optB88-vdW//rev-vdW-DF2 gives the reaction Me-amd* → CH3NC(CH3)NCH2* + H* on Ru(10-11) (Me-amd: N,N'-dimethylacetamidinate) (remark: the same calculation in rev-vdW-DF2 missed its lab check) an activation barrier from the adsorbed reactant of 0.76 eV.
r²SCAN+rVV10//rev-vdW-DF2 predicts that the decomposition of surface-bound CH<sub>2</sub>CHCHCH<sub>2</sub> to surface-bound CH<sub>2</sub>CHCCH<sub>2</sub> and hydrogen adatom on Mo(110) (remark: the same calculation in rev-vdW-DF2 missed its lab check) has an activation barrier from the adsorbed reactant of 0.37 eV and an energy of the transition state relative to the gas-phase reactant of -2.90 eV.